First-principles data

Within PBE, the (100) surface of GaMn₂Si [Pmn2₁] (5.8 Å thick film) (remark: doubtful) is found to have a D(E) averaged from about 0.2 eV below to about 0.2 eV above EF of 0.573 states/eV per atom.